DFT results

Formula, System, Method, Harmonic wavenumber [cm-1]
otherwise H-covered Si(001)-2×1, "band of the Ge-H stretch of GeH bonded to Cl and two Si (one mode per cell) at the reacting site before the step Cl* + H* → HCl(g) (with one atom from each of two neighbouring top atoms that aren't dimerised (GeH-Cl and GeH-H); each site atom also has an outer H), 2.4 nm² cell", PBEsol, 1957